Computed values

When SrFe2PAs (I4mm) is calculated with GGA-PBEsol, the density of electronic states g(E) within roughly 0.4 eV on either side of the Fermi level is 0.647 states/eV per atom. When tetragonal ordered RbMgP0.5Sb0.5 (P4mm, No. 99) is calculated with BLYP, the GH is 13.52 GPa, the Hill Young's modulus EH is 32.41 GPa, the C11 is 50.65 GPa, the C12 is 7.72 GPa and the C13 is 9.51 GPa.